First-principles data

La2O2Te(101) deposited on MgTe2(110) | r2SCAN+rVV10 | W_sep 0.74 J m-2 | minimum atom–atom distance between film and substrate 2.80 Å | interface dipole Δ -2.06 eV
BaHBr(001) deposited on AlInAs2(100) [zincblende (110)] | r2SCAN+rVV10 | W_sep 0.20 J m-2 | minimum atom–atom distance between film and substrate 2.58 Å | interface dipole Δ -0.13 eV
I-42d CuInSe2(110) on I-42d ZnSnAs2(110) | r2SCAN+rVV10 | W_sep 1.32 J m-2 | d_min across the interface 2.35 Å | interface dipole Δ 0.07 eV
Hf(0001)/SrHfO3(001) interface | r2SCAN+rVV10 (remark: this method failed a lab check: a work of adhesion's change between two substrates) | W_sep 2.16 J m-2 | adhesion energy Wad (capped at twice the metal's surface energy) 2.16 J m-2 | Young's contact angle 90 deg